Calculated properties

## MgCdS2(11-20) surface (P3m1, #156), slab thickness = 8.2 Å
DFT (r2SCAN) results
calculated energy gap: 3.00 eV